| Formula | Space group | System | Method | Remark | Average volume per atom [Å^3/atom] |
|---|---|---|---|---|---|
| InGaAl₂N₄ | P-42m, #111 | - | PBEsol | - | 12.0 |
| KLiTi₄O₈ | F-43m, #216 | - | PBE | - | 12.1 |
| Nb3WSe8 | Imm2 | - | GFN1-xTB (tight binding) | doubtful: this method may have relaxed the cell to another structure than the given one | 18.9 |
| Be₄SeTe₃ | P-4m2, #115 | - | PBEsol | - | 20.8 |
| GeSiS₄ | I-4, #82 | +3% [001] uniaxial strain | PET-OMat-S (machine-learned potential) | - | 24.4 |
| Al₄P₃Bi | Amm2, #38 | - | r2SCAN | - | 23.0 |
| PtNi₃Al₄ | R3, #146 | - | MACE-MPA-0 (machine-learned potential) | - | 13.0 |
| PdPtSi | P-62m, #189 | - | PET-OMat-S (machine-learned potential) | - | 14.8 |
| Sb₂Sr₂CaFe₂O₈ | I4/mmm, #139 | - | PBE+D3(BJ) | - | 13.8 |
| GeSi₃C₃Sn | Cm, #8 | - | PBEsol | - | 14.0 |
| CaSrTi₂O₆ | Pmm2, #25 | - | PBE | - | 12.3 |
| W₃Mo₂ | C2/m, #12 | -0.8% equibiaxial strain in (001) | EAM (force field) | - | 15.7 |